Calculated properties

B3LYP gives In₄AlGaP₃As₃ [Cm] (remark: doubtful: it includes the strain energy of another functional's geometry) an enthalpy of mixing ΔH_mix from the Cm end members In₄Ga₂P₃As₃ and In₄Al₂P₃As₃ of 0.484 meV/atom.